Calculated properties

Crystal & Case & Method & Remark & Shift on doping of the fourth-lowest level into which the conduction band edge splits (majority spin) [eV] & Spectral weight of the fourth-lowest level into which the conduction band edge splits (majority spin) [%] \\
\hline
2H-MoSe$_2$:Sn (P63/mmc, [Sn] = 6.7×10²⁰ cm⁻³, 4.17% of Mo sites) & neutral dopants periodically arranged in the layered bulk, cell fixed to the undoped r2SCAN+rVV10 one, spin-orbit interaction omitted & r²SCAN on r²SCAN+rVV10 geometries & not checked against measurements & 0.178 & 17 \\